Calculated properties

When an O atom (bonded to 3 In and 1 Zn at 2.10 to 2.29 Å) in InGaZnO4 (amorphous, low density, 5.24 g/cm³) (defect-free, melt-quenched sample 3) is calculated with r²SCAN with semicore states (remark: such values missed their lab check; a learned potential made the glass), the ¹⁷O quadrupole coupling constant (C_Q) is 1.13 MHz.